Calculated properties

ZrC (Fm-3m, cubic), V_Zr–B complex, B coordination: 4 C, host C off-site by PBEsol on rescaled r²SCAN geometries (remark: not checked against measurements; the lone vacancy reconstructs, with host C displaced off the lattice sites) -> vacancy trapping energy of interstitial boron neglecting zero-point energy (positive when trapping is favorable) 4.04 eV, B–vacancy binding energy (relative to interstitial B, positive for attraction, with r2SCAN ZPE correction) 4.07 eV
Ti2N (P42/mnm), B trapped at a vacancy of Ti, B next to 1 N by r²SCAN+rVV10 on rescaled r²SCAN geometries (remark: not checked against measurements) -> vacancy trapping energy of interstitial boron neglecting zero-point energy (positive when trapping is favorable) 0.27 eV, B–vacancy binding energy (relative to interstitial B, positive for attraction, with r2SCAN ZPE correction) 0.29 eV
ScAl (Pm-3m), B trapped at a vacancy of Sc, B next to 4 Al and 3 Sc by RPBE on rescaled r²SCAN geometries (remark: not checked against measurements; a site further from the vacancy may bind it more) -> vacancy trapping energy of interstitial boron neglecting zero-point energy (positive when trapping is favorable) -0.45 eV, B–vacancy binding energy (relative to interstitial B, positive for attraction, with r2SCAN ZPE correction) -0.40 eV